[PET-MAD-S 1.6 (machine-learned potential)] Au2Cu2InSn [I4mm]: elastic constant C44 = 22.75 GPa, Poisson's ratio (Hill average) = 0.391, longitudinal speed of sound in a polycrystal = 3.296 km/s, transverse speed of sound in a polycrystal = 1.396 km/s, elastic Debye temperature = 179.4 K
[PET-OMAD-S (machine-learned potential)] SnSi2Ge3 [P3m1]: elastic constant C44 = 30.98 GPa